| crystal | symmetry | case | functional | remark | result |
|---|---|---|---|---|---|
| F-covered GaAs(110) at a coverage of 5.9 F atoms/nm², starting from the clean surface | - | removal of one surface atom as GaF(g), cell area 1.35 nm² | RPBE//r2SCAN+rVV10 | not checked against measurements; a rebuilt layer, which a real surface needn't reach; an upper bound | removal energy (at the easiest site found, with any ligands taken from the surface) 1.40 eV |
| F in place of one Al atom 5.7 Å below the Al-terminated NiAl(100) surface | - | F relaxes off the site | BEEF-vdW on rescaled rev-vdW-DF2 geometries | the same calculation in rev-vdW-DF2 missed its lab check on pure metals; the clean slab may be magnetic | substitution energy (F taken from gaseous HF minus ½ H2, Al returned to solid Al) 3.62 eV |
| the reaction TaI2* → TaI* + I* on Al-terminated Al3Ta(110) precovered with 17.2 Al per nm² | - | 1.4 nm² cell | RPBE//rev-vdW-DF2 | this method puts whole depositions too far uphill; the surface itself rearranges; an adsorbed state may be short-lived; the products may have a lower form, or attract | reaction energy (each species adsorbed separately) 0.27 eV |
| initially bare α-quartz SiO2(0001), closed by siloxane bridges, after replacing 7.0 O per nm² by S | - | reaction O(surface) + 1/2 S2(g) → S(surface) + 1/2 O2(g), cell area 1.44 nm² | r2SCAN+rVV10 | not checked against measurements | mean reaction energy (from zero up to this coverage) 2.99 eV |
| HF-mediated Si–Ge bond scission in the SiGe model cluster SiH₂(GeH₃)-GeH₃ in water | - | plus 6 explicit H2O, etchant conc. 1 M, proceeding associatively on a path other than the lowest found | ωB97M-V/C-PCM//B3LYP-D4 | this method missed its lab check; ωB97M-V's barriers for Ge and SiGe are far above those from measured etch rates | Gibbs energy barrier at 25 °C (largest rise from the reactants or any minimum reached first) 99.2 kJ/mol |
| Si₂H₆ on Mo(321) with 6.3 preadsorbed I atoms per nm² | - | A = 1.11 nm² | optB88-vdW//rev-vdW-DF2 | the same calculation in rev-vdW-DF2 missed its lab check on clean surfaces; the layer rearranges into a higher form than its reference, and a lower one may exist; an adsorbate has partly split; an adsorbed state may be short-lived; it may split as it lands | adsorption energy (negative if bound) -1.25 eV; change in adsorption energy from the clean surface (positive if weaker) 1.28 eV |
| AlN (aluminum nitride) | - | (Ge_{Al} + Ca_{Al}) complex, charge -1, spin 1/2, about C1 symmetry, nucleus: N with 3 Al at 1.86 to 1.87 Å and 1 Ge at 1.97 Å, 1.97 Å from the atom with the most spin | HSE06 | this charge is never the stable one | net p spin on the atom (in its PAW sphere) 0.092 electrons |
| Si (silicon) | - | (Zn_{Si} + In_{Si}) complex, lowest-energy configuration for each charge state | DD-r2SCAN | - | relaxation volume (charge -1, Fermi level at the valence band top) 13.1 Å³; relaxation volume (charge -1, Fermi level at the conduction band bottom) 15.8 Å³; slope of the formation energy with tensile biaxial strain in the (001) plane (charge -1, Fermi level at the valence band top) -102 meV/%; slope of the formation energy with tensile strain under uniaxial stress along [110] (charge -1, Fermi level at the valence band top, minimum over orientations) -103 meV/%; slope of the formation energy with tensile strain under uniaxial stress along [110] (charge -1, Fermi level at the valence band top, maximum over orientations) 7 meV/% |
| H adatom on Si-terminated tetragonal MoSi₂(112) at a C₆H₆ precoverage of 1.8 nm⁻² | - | A = 1.65 nm² | r2SCAN+rVV10//rev-vdW-DF2 | the same calculation in rev-vdW-DF2 missed its lab check on clean surfaces; an adsorbed state may be short-lived | formation energy (against H2(g)) -0.41 eV |
| ZrSiO4 | I41/amd | La on Zr's site, charge +1, spin 1, about C1 symmetry, nucleus: O with 1 Si at 1.60 Å, 1 Zr at 2.14 Å and 1 La at 2.44 Å, 2.43 Å from the atom with the most spin | HSE06 | the defect's images may have set the spin's place | net p spin on the atom (in its PAW sphere) 0.074 electrons |
| gaseous Ir(CO)2 | - | name: dicarbonyliridium | binary-encounter-Bethe (BEB) theory on G0W0 levels//ωB97X-D3(BJ) | not checked against measurements | total electron-impact ionization cross section at 70 eV 13.2 Å²; total electron-impact ionization cross section at 100 eV 13.0 Å²; total electron-impact ionization cross section at 200 eV 10.7 Å²; total electron-impact ionization cross section at 500 eV 6.49 Å²; total electron-impact ionization cross section at 1000 eV 3.99 Å² |
| InLu₂Ni₂ | Cmmm | with lattice parameters ordered a < b | r2SCAN | not checked against measurements | share of the Fermi surface area (open sheets) 99 %; share of the Fermi surface area (closed electron pockets) 1 % |
| SiGe (F-43m) with Se on 1.56% of the Ge sites (3.7×10²⁰ cm⁻³) | - | ordered alloy, periodic array of neutral dopants, at the undoped r2SCAN lattice, no spin-orbit coupling | LAK on r2SCAN geometries | not checked against measurements; its carriers are neither clearly free nor bound | shift of the valence band edge on doping (aligned at the host's cores) -0.043 eV; spectral weight kept by the valence band edge 98 %; share of the valence band edge on Se 0.7 % |
| interface model of orthorhombic Hf₀.₅Zr₀.₅O₂(100) on a-SiO₂ | - | Zr atom (bonded to 6 O at 1.96 to 2.43 Å; 2.6 Å from the defect's centre; 1.5 Å into the orthorhombic Hf0.5Zr0.5O2 from the interface) at an O vacancy with added 2 H (charge +4; 0.4 Å into the amorphous SiO2 from the interface) in a stack | HSE06 ΔSCF | atoms' shifts narrowly missed their lab check; one small model of the interface; the alloy is an ordered stand-in; the passivant doesn't stay bonded at the defect | core-level Zr 3d binding-energy shift (relative to the mean line inside the orthorhombic Hf0.5Zr0.5O2 without the defect) 1.67 eV |
| Zr adatom on Ag(100) | - | - | transition-state theory on PBEsol with r2SCAN+rVV10's prefactor | the same calculation in r2SCAN+rVV10 missed its lab check on barriers | rate per path of hopping in the easiest direction (25 °C) 2.5 s⁻¹; rate per path of hopping in the easiest direction (100 °C) 680 s⁻¹; rate per path of hopping in the easiest direction (250 °C) 400000 s⁻¹; rate per path of hopping in the easiest direction (400 °C) 1.4e+07 s⁻¹ |
| In_As in the vicinity of the HfO₂/InAs(001) (In-terminated) interface | - | InAs side of interface 1 (upper cation-terminated (001) face, against HfO₂), 8.2 Å deep, coordinated by 4 In | TASK | one site in one model; the same calculation in HSE06 missed its lab check | effective correlation energy U (charge 0) 0.38 eV; effective correlation energy U (charge -1) 0.35 eV |
| clean Ta(110) surface | - | surface Ta atom (bonded to 10 Ta, and to As of the adsorbate; 0.1 Å above the adsorbate-free surface's top heavy atom) beside reacted AsH3 (split into As (on Ta) and 3 × H (on Ta)), adsorption density 0.81 nm⁻² | PBEsol ΔSCF on r2SCAN+rVV10 geometries | its lab check passed, but had no case like this; other products may be lower | core-level Ta 4f7/2 binding energy (from the Fermi level, calibrated to one measured line) 22.06 eV; core-level Ta 4f7/2 binding-energy shift (relative to the substrate's own line) 0.49 eV |
| bare Au(111) | - | band of the antisymmetric N-C stretch of CH3 bonded to N (mixed with the rock of CH3 bonded to N; one mode per cell) at the reacting site after the step SiMe3(NMe2) → SiMe3* + NMe2*, 1.2 nm² cell | PBEsol | the real surface's full reconstruction is left out; the product may have lower forms | mean length of the stretching bonds 1.455 Å |
| beta-Si3N4 | P63/m | Ti on Si's site next to a vacancy of N, on the N site with 3 Si neighbours at a mean 1.73 Å, net spin 1 μB at charge 0 and 0 μB at charge -1 | HISS | a lower electronic state was found; such values missed their lab check | vertical emission energy if radiative (electron capture at charge 0) 2.14 eV; vertical photoionization energy (electron release from charge -1) 4.25 eV; vertical emission energy if radiative (hole capture at charge -1) 2.38 eV; vertical photoionization energy (hole release from charge 0) 4.48 eV |
| Mg,Nb-codoped polar orthorhombic Hf₀.₅Zr₀.₅O₂ (Pca2₁) with 6.25% Mg and 12.5% Nb on the cation sites | - | at zero stress, single quasirandom Hf₁₃Zr₁₃Nb₄Mg₂O₆₄ supercell without domain walls, tensor axes: 1 long axis, 3 along P (P = 0 in fluorite) | r2SCAN | not checked against measurements | elastic constant C44 83 GPa; elastic constant C55 76 GPa; elastic constant C66 116 GPa |
| excess nitrogen atom in a-Ru₈₀P₂₀ | - | one structural model, bottleneck (highest saddle) of the easiest percolating pathway, distances to Ru: 1.87, 1.89, 1.93 Å, zero-point energy neglected | r2SCAN | not checked against measurements; for H in metallic glasses such barriers are mostly above the measured ones; a learned potential made the glass | activation energy of permeation (per atom, from N2 gas) 1.71 eV; activation energy of diffusion 1.41 eV |
| clean Al(111) surface | - | band of the antisymmetric Al-O stretch of O bonded to three Al (mixed with the Al-O stretch of O bonded to Al and Mo; the higher in wavenumber of 2 such; one mode per cell) at the reacting site after the step MoO2Cl2 → MoOCl2* + O*, simulation cell of 1.1 nm² | PBEsol | not checked against measurements; the product may have lower forms | infrared intensity (per cell, field normal to the surface) 0.5 km/mol |
| amorphous In-Ga-Zn oxide (In:Ga:Zn = 5:1:6) | - | Zn atom (bonded to 4 O; 3.87 Å from the defect) at an O vacancy (charge 0; the missing O was bonded to 1 In and 3 Zn; nearest metals In at 1.8 Å, Zn at 1.9 Å, Zn at 2.1 Å, Zn at 2.7 Å and Zn at 3.7 Å) | LAK on r2SCAN geometries | such values missed their lab check; a learned potential made the glass | quadrupole coupling C_Q of ⁶⁷Zn 20.2 MHz |
| amorphous In-Ga-Zn oxide (In:Ga:Zn = 3:2:1) | - | In atom (bonded to 6 O; 3.49 Å from the defect) at an O vacancy (charge 0; the missing O was bonded to 1 In, 1 Ga and 2 Zn; nearest metals Ga at 1.7 Å, Zn at 2.0 Å, In at 2.4 Å, Zn at 2.5 Å and Ga at 3.2 Å) | HSE06 on r2SCAN geometries | such values missed their lab check, which had only other elements; a learned potential made the glass | quadrupole coupling C_Q of ¹¹⁵In 105 MHz |